First-principles data

- ordered Sr0.5Ca0.5Cd2P2 (C2/m, no. 12): DFT-LDA formation enthalpy -0.62 eV/atom
- PtCuAl2 (P3m1): PET-MAD-S 1.6 (machine-learned potential) formation enthalpy -0.28 eV/atom
- Ag3OI (Pm-3m, no. 221): GGA-PBEsol formation enthalpy -0.09 eV/atom
- InGaAlP3 (Imm2, no. 44): PET-OMAD-S (machine-learned potential) formation enthalpy -0.38 eV/atom
- LaAuGe (P63mc, no. 186): GGA-PBE formation enthalpy -0.90 eV/atom
- TiWMoC2 (R3m, no. 160): GGA-PBEsol formation enthalpy -0.28 eV/atom
- Au5Sn (R32): PET-MAD-S 1.6 (machine-learned potential) formation enthalpy 0.00 eV/atom [experiment: formation enthalpy = -34.8 kJ/mol (ζ′, hcp)]
- Hf2CO (R3m, no. 160): r²SCAN+D3(BJ)-ATM (remark: doubtful: it includes the strain energy of another functional's geometry) formation enthalpy -1.55 eV/atom
- B3NP2 (Imm2, no. 44): GGA-PBE (remark: doubtful: it includes the strain energy of another functional's geometry) formation enthalpy -0.38 eV/atom
- AlGa3P4 (P-43m): PET-OMat-S (machine-learned potential) formation enthalpy -0.47 eV/atom
- ordered Cd0.5Hg0.5Se (P-4m2, no. 115): DFT-LDA formation enthalpy -0.35 eV/atom
- Sn3STe2 (P-3m1, no. 164): revTPSS formation enthalpy -0.36 eV/atom
- rock salt CdSe: PET-MAD-S 1.6 (machine-learned potential) formation enthalpy -0.66 eV/atom [experiment: CdSe (α, P63mc): formation enthalpy = -141.9 kJ/mol (298.15 K, from vapour pressure at 813-1013 K, Knudsen effusion)]
- YMg2B6 (R-3m, no. 166): PET-OMAD-S (machine-learned potential) formation enthalpy -0.27 eV/atom
- YAuPb (F-43m, no. 216): PET-OMAD-S (machine-learned potential) formation enthalpy -0.73 eV/atom
- Ta2VCN2 (Amm2, no. 38): GGA-PBEsol formation enthalpy -0.95 eV/atom
- CuMgPdSn (F-43m, no. 216): DFT-LDA formation enthalpy -0.41 eV/atom
- HfNiSi (F-43m, no. 216): GGA-PBE formation enthalpy -0.78 eV/atom
- half-Heusler LiAlSi: PBEsol+D3(BJ) formation enthalpy -0.22 eV/atom
- LuRu2Si2 (I4/mmm, no. 139): GGA-PBE formation enthalpy -0.84 eV/atom
- Li2ZnGe (F-43m, no. 216): PET-OMat-S (machine-learned potential) formation enthalpy -0.34 eV/atom
- K2PdCl4 (P4/mmm, no. 123): GGA-PBE (remark: doubtful: it includes the strain energy of another functional's geometry) formation enthalpy -1.41 eV/atom [experiment: formation enthalpy = -259 kcal/mol]
- BeCuS2 (P-4m2, no. 115): GGA-PBEsol formation enthalpy -0.61 eV/atom
- Zr4Al2CN (P-3m1, no. 164): PET-MAD-S 1.6 (machine-learned potential) formation enthalpy -0.99 eV/atom
- CuNiAl2 (Fm-3m): GGA-PBEsol formation enthalpy -0.46 eV/atom
- Na2Li (I4/mcm): optB88-vdW formation enthalpy 0.05 eV/atom
- LiZnGe (P63mc, no. 186): r²SCAN formation enthalpy -0.20 eV/atom
- vacancy-ordered double perovskite Cs2WCl6 (Fm-3m, no. 225): r²SCAN formation enthalpy -1.60 eV/atom [experiment: formation enthalpy = -1446 kJ/mol, or -1.665 eV/atom (298 K, combustion calorimetry)]
- IrRhPt2 (P3m1): DFT-LDA formation enthalpy 0.03 eV/atom
- NbRuRhCu (P4mm, no. 99): r²SCAN+D3(BJ) formation enthalpy -0.25 eV/atom
- TiSe2 (I41/amd, no. 141): GGA-PBEsol formation enthalpy -0.95 eV/atom
- Ca2PBr (R-3m, no. 166): GGA-PBEsol formation enthalpy -1.64 eV/atom